First-principles data

| crystal | symmetry | system | method | result |
|---|---|---|---|---|
| Mo vacancy in freestanding monolayer 2H-MoTe$_{2}$ | - | - | r2SCAN+rVV10 | most stable charge state for E$_{F}$ at midgap 0.00 e |
| 2H-WSe2 | P63/mmc | interstitial H, 2H polytype, at the measured lattice, charge +1, D3h symmetry, local vibrational mode: the highest of 2, 2-fold degenerate | r2SCAN | ω$_{harm}$ 1351 cm^-1; harmonic vibrational wavenumber (fewer displacements, as in the comparison of functionals) 1353 cm^-1; harmonic frequency with the defect's H replaced by D 957 cm^-1 |